Calculated properties

compound, space group, method, computed band gap [eV]
ordered Sr2FeW0.2Mo0.8O6, P-1, HSE, 0.62